First-principles data

DFT (r2SCAN) predicts that InBaAs [Pnma, No. 62] has a density of 5.618 g/cm³, a mean distance to the nearest neighbour of 2.894 Å, a lattice constant a of 7.933 Å, a lattice constant b of 5.075 Å, a lattice constant c of 9.606 Å and a mean distance from As to its 2 nearest neighbours of 2.766 Å.
DFT (r2SCAN) predicts that Al4Sc3LaO12 [Im-3m, No. 229] has a density of 4.876 g/cm³, a mean distance to the nearest neighbour of 1.975 Å, a lattice constant a of 7.311 Å, a mean distance from La to its 12 nearest neighbours of 2.627 Å and a mean distance from Sc to its 12 nearest neighbours of 2.571 Å.
r2SCAN+rVV10 predicts that MoZrTi2Se7Te [Pm, No. 6] has a density of 5.726 g/cm³, a mean distance to the nearest neighbour of 2.565 Å, a lattice constant a of 6.239 Å, a lattice constant b of 3.569 Å, a lattice constant c of 12.55 Å and a β of the conventional cell of 90.12 °.
DFT (r2SCAN) predicts that Al2Ga2In2P3Sb2As [P1, No. 1] has a density of 4.578 g/cm³, a mean distance to the nearest neighbour of 2.481 Å, a lattice constant a of 7.135 Å, a lattice constant b of 7.145 Å, a lattice constant c of 7.985 Å and a mean distance from In to its 4 nearest neighbours of 2.641 Å.